According to rev-vdW-DF2, Na2PbGeSe4 (Cm) (remark: doubtful: it includes the strain energy of another functional's geometry) has a formation energy of -0.69 eV per atom. At the DFT (PBEsol) level, AsCl<sub>6</sub>MgRb (#149) shows a formation energy of -1.44 eV per atom. At the SCAN level, AuPtRhSc (#47) (remark: doubtful: it includes the strain energy of another functional's geometry) shows a formation energy of -0.92 eV per atom. At the PBEsol+D3(BJ) level, AgBr<sub>2</sub>Na (#166) shows a formation energy of -1.10 eV per atom. At the DFT (PBEsol) level, BaGaSr<sub>2</sub> (#123) shows a formation energy of -0.17 eV per atom. According to DFT (PBEsol), Se<sub>4</sub>Sn<sub>3</sub>Zn (#38) has a formation energy of -0.40 eV per atom. At the r2SCAN meta-GGA level, SnSiS4 (I-4) shows a formation energy of -0.62 eV per atom. At the DFT (PBEsol) level, CuMgPtSc (#99) shows a formation energy of -0.61 eV per atom. At the PET-OMat-S (machine-learned potential) level, ordered Pt<sub>5</sub>In<sub>0.5</sub>Ga<sub>0.5</sub> (#12) shows a formation energy of -0.26 eV per atom. At the rev-vdW-DF2 level, CaGeTeSe (P2/m) shows a formation energy of -0.96 eV per atom. At the DFT-LDA level, LaNi<sub>2</sub>ScSn<sub>2</sub> (#164) shows a formation energy of -0.71 eV per atom. According to MS2, AlB2-type B<sub>2</sub>Nb (#191) has a formation energy of -0.72 eV per atom. When B2Nb (P6/mmm) is measured, the formation enthalpy is -246.9 kJ/mol (hexagonal).